Simulation summary

compound; space group; method; result; experiment
PbCdF4; P4/mmm; r2SCAN meta-GGA; cell volume per atom 15.0 Å³/atom; -
CeBi2O4Br; P4/mmm; r2SCAN+U; calculated bandgap energy 0.00 eV; -
C14H15IO4S; P-1; r2SCAN+rVV10; "V_zz at the S nucleus -20.0 ×10²¹ V/m²; electric field gradient asymmetry η at the sulfur nucleus 0.22; S quadrupolar coupling magnitude 33.5 MHz; highest-frequency S NQR line 16.9 MHz; V_zz at the I nucleus 107 ×10²¹ V/m²; electric field gradient asymmetry η at the iodine nucleus 0.06"; -
CaCoOS; P63mc; r2SCAN meta-GGA; E(VB) − E(VB−1) in the spin channel of the valence-band maximum 0.00 eV; -
Tl2ThCl6; P2_1/c; r2SCAN+rVV10; "electron DOS effective mass 9.6 mₑ; N_c at 300 K 7.5e+20 cm^-3; splitting between the lowest and second-lowest conduction bands 0.00 eV; effective mass of a hole (m*_h) 1.9 mₑ; valence band DOS mass 2.6 mₑ; 300 K effective density of valence-band states N_V 1.1e+20 cm^-3"; -
BaAu2As4; Fddd; r2SCAN+rVV10; "electron DOS effective mass 0.42 mₑ; N_c at 300 K 6.8e+18 cm^-3; splitting between the lowest and second-lowest conduction bands 0.08 eV; effective mass of a hole (m*_h) 0.27 mₑ; valence band DOS mass 1.7 mₑ; 300 K effective density of valence-band states N_V 5.6e+19 cm^-3"; -
UBiSb; P4/nmm; r2SCAN+rVV10; bulk resistivity times mean free path along the axis where the product is largest 93.7 ×10⁻¹⁶ Ω m²; -
α-Zn3V2O8; -; r2SCAN meta-GGA; incompressibility 131 GPa; bulk modulus = 120 GPa (298 K, X-ray diffraction)